LAK on r2SCAN geometries run on Sb-doped cubic SrTiO3 (Pm-3m) with 6.25% of the Ti sites substituted (1.0×10²¹ cm⁻³), periodic array of neutral dopants, at the undoped r2SCAN lattice, no spin-orbit coupling (remark: not checked against measurements; forms that distort the whole host were lower) finished: penetration of the Fermi level into the conduction band of the impurity-free host with as many electrons in a uniform positive background = 0.149 eV
TASK on r2SCAN geometries run on wurtzite CdSe (P63mc) with an Cl-for-Se substitution level of 1.39%, 2.4×10²⁰ per cm³, periodic array of neutral dopants, at the undoped r2SCAN+rVV10 lattice, no spin-orbit coupling (remark: not checked against measurements) finished: Fermi level position above the conduction band edge of the undoped host in the rigid-band approximation (RBA) at the same electron count = 0.683 eV, rigid-band density of states at the Fermi level of the undoped host at the same electron concentration = 7.1e+20 per eV per cm³